Within r2SCAN+U, VMg₂O₃ in C2/m, #12 is found to have a ΔEf of -2.74 eV per atom.